crystal  space group  system  functional  remark  substitutional energy [eV]
NiRh4Ca2B4  Fmmm  Au dopant on a Rh site (site 1 of 2), 1/12 substitution  r²SCAN+rVV10  doubtful: it includes the strain energy of another functional's geometry  1.78
Al2CuHf  P4/mmm  Zr dopant on a Hf site, 1/8 substitution  rMS-RPBEl  doubtful: it includes the strain energy of another functional's geometry  -0.28
Nb3S4  P6_3/m  P dopant on a S site (6-fold site), 1/16 substitution  BEEF-vdW  doubtful: it includes the strain energy of another functional's geometry  0.46
ZrHf3SSe7  P3m1  Bi dopant on a Se site (site 7 of 7), 1/21 substitution  optB88-vdW  doubtful: it includes the strain energy of another functional's geometry  2.93
Pt2NiCu9  P-3m1  Fe substituting for Pt, 1 in 6  r²SCAN  -  1.23
Zn7AgBa2  P-4m2  Au dopant on a Zn site (site 3 of 5), 1/28 substitution  r²SCAN  -  -0.77
CaSO4 (anhydrous calcium sulfate)  P6_422  Se dopant on a S site, 1/6 substitution  HSE  -  3.63
PdCa4O6  R-3c  La dopant on a Ca site (6-fold site), 1/16 substitution  AM05  doubtful: it includes the strain energy of another functional's geometry  -0.05
Al3CuRh4  Pmmm  Pt dopant on a Rh site (next to 8 Al and 6 Rh), 1/16 substitution  PET-OMat-S (machine-learned potential)  -  0.00
AlCo2Si2  P-3m1  Ru dopant on a Co site, 1/12 substitution  MS-B86bl  doubtful: it includes the strain energy of another functional's geometry  0.50
β-zinc diphosphide  P2_1/c  Au dopant on a Zn site (site 2 of 2), 1/16 substitution  GGA-PBEsol  doubtful  0.72
langasite-type Ba3Ga3Si2NbO14  -  Al dopant on a Si site, 1/4 substitution  r²SCAN+rVV10  -  3.09
ZnRb2Po2  Ibam  Ga dopant on a Zn site, 1/6 substitution  r²SCAN+rVV10  doubtful: it includes the strain energy of another functional's geometry  0.82
Al3In3PAs5  Pm  S dopant on an As site (site 3 of 5), 1/10 substitution  GAM  doubtful: it includes the strain energy of another functional's geometry  0.03
Al2Ru  I4/mmm  As dopant on an Al site, 1/18 substitution  r²SCAN  -  1.65
CuCa4  Cc  Ag dopant on a Cu site, 1/6 substitution  optB88-vdW  doubtful: it includes the strain energy of another functional's geometry  -0.42
HgZnTe2  P63mc  Ga substituting for Zn, 1 in 8  r²SCAN  -  1.00
Mn3Ge  Pm-3m  Pt dopant on a Ge site, 1/8 substitution  HSE  doubtful: it includes the strain energy of another functional's geometry  -0.09
Pt5Ni3Si8  Pm  Co substituting for Ni (site 1 of 3), 1 in 6  GGA-PBEsol  doubtful  -0.25
PdTl2Cl3Br  Amm2  Zn dopant on a Tl site, 1/8 substitution  r²SCAN  -  1.53
Cd2Ba2As3  C2/m  Zn dopant on a Cd site (site 2 of 2), 1/12 substitution  HSE  -  0.02
Sn2Te3  R-3m  Br dopant on a Te site (3-fold site), 1/21 substitution  r²SCAN+rVV10  -  -0.86
Ga2SiTe  I-42d  P dopant on a Si site, 1/8 substitution  r²SCAN  -  -0.04
Mg2HgZn2Se5  I-4m2  P substituting for Se (next to 4 Mg), 1 in 25  PET-OMat-S+D3(BJ) (machine-learned potential)  -  2.35
anti-rutile dititanium nitride  -  C dopant on a N site, 1/8 substitution  MACE-MPA-0 (machine-learned potential)  -  1.92
Al5WNbTi  P4/mmm  Re dopant on a W site, 1/4 substitution  OFR2  doubtful: it includes the strain energy of another functional's geometry  0.10
Sn3Ge2Si7  P3m1  Pb dopant on a Sn site (site 3 of 3), 1/9 substitution  HSE  doubtful: it includes the strain energy of another functional's geometry  0.71
Ni5YB2  Immm  Zr dopant on an Y site, 1/4 substitution  GGA-PBEsol  -  -0.09
C15 Cr2Nb  Fd-3m  Ta dopant on a Cr site, 1/16 substitution  HSE  doubtful: it includes the strain energy of another functional's geometry  -0.85
MgC2 (magnesium dicarbide)  P4_2/mnm  Bi dopant on a Mg site, 1/16 substitution  r²SCAN  -  5.29
rutile germanium(IV) oxide  -  Na dopant on a Ge site, 1/16 substitution  r²SCAN  -  7.94
G-phase Al12Mn  -  Co dopant on a Mn site, 1/4 substitution  vdW-DF2  -  0.13